Calculated properties

Compound & Symmetry & System & Functional & Remark & Result \\
\hline
Cs$_{3}$AuO (caesium auride oxide) & No. 194 & N$_\text{O}$, 1 in 6 & mBEEF & - & computed largest eigenvalue gap in the neighborhood of the Fermi level 0.879 eV; computed highest occupied to lowest unoccupied eigenvalue gap 0.879 eV \\
ZrNiGe (zirconium nickel germanide) & No. 186 & (10$\bar{1}$0) facet, 7.1 Å film & r²SCAN & - & surface energy 2.4 J/m^2 \\
AgAlSTe & No. 9 & - & PET-OMat-S (machine-learned potential) & - & incompressibility 50 GPa \\
Ti-Fe-In compound Ti$_{6}$FeIn$_{2}$ & No. 189 & - & r²SCAN & - & unit-cell parameter a 7.637 Å; unit cell dimension c 3.124 Å \\
CuAgV2O6 & Immm & - & PET-MAD-S 1.6 (machine-learned potential) & - & Debye temperature (elastic) 632.0 K \\
Co-Ga-Sn compound CoGaSn & No. 216 & Cu$_\text{Ga}$, 1 in 8 & LDA & - & average DOS within approximately ±0.4 eV of the Fermi level 0.664 states/eV per atom \\
Zn7Al & C2/m & neutral Zn vacancy (next to 4 Al and 8 Zn), 32-atom cell & HSE06 & - & average DOS within approximately ±0.4 eV of the Fermi level 0.278 states/eV per atom \\
YMo$_{2}$Si$_{2}$C & No. 123 & Y$_\text{i}^{0}$, 48-atom cell, from the pure elements & HSE06 & doubtful: it includes the strain energy of another functional's geometry & formation energy 4.8 eV \\
Ba$_{2}$Sn$_{3}$O$_{8}$ (barium tin oxide) & No. 12 & (110) facet, 17.1 Å film & optPBE-vdW & doubtful: it includes the strain energy of another functional's geometry & surface energy 0.9 J/m^2 \\
Nb2WCrC2 & No. 99 & C_i (q = 0) defect, 24-atom simulation cell & MS1 & - & average DOS within approximately ±0.4 eV of the Fermi level 0.479 states/eV per atom \\
orthorhombic calcium titanium trioxide & No. 62 & Ce$_\text{Ca}$, 1 in 8 & HSE06 & doubtful: it includes the strain energy of another functional's geometry & ΔE$_{sub}$ -1.3 eV \\
In$_{5}$N$_{4}$P & No. 160 & (11$\bar{2}$0) facet, 7.2 Å film & PET-OMAD-S (machine-learned potential) & - & surface energy 1.0 J/m^2 \\